First-principles data

crystal & space group & case & theory & remark & surface formation energy [J/m²] \\
\hline
HfMnO$_{4}$ & P2/c & (0 1 0) face, 15.4 Å thick film & CHGNet 0.3.0 (machine-learned potential) & not the ground state & 0.82 \\
CaCu2Si & P63/mmc & (10-10) surface, 7.0 Å film & r2SCAN meta-GGA & - & 1.43 \\